1. hexagonal magnesium iridium palladium germanide (Mg4IrPdGe2) (space group P-6m2), Ir-193 Mossbauer data: r²SCAN chemical isomer shift of Ir relative to iridium metal 0.24 mm/s
2. La2Ni4IrGe3 (space group P-4m2), 193Ir Mössbauer spectrum: r²SCAN chemical isomer shift of Ir relative to iridium metal 1.05 mm/s
3. tetragonal Fe6CoIr intermetallic (space group P4/mmm), Ir-193 Mossbauer data: r²SCAN chemical isomer shift of Ir relative to iridium metal 0.89 mm/s
4. monoclinic La2IrGa3 intermetallic (space group Cm), Ir-193 Mossbauer data: r²SCAN chemical isomer shift of Ir relative to iridium metal 0.86 mm/s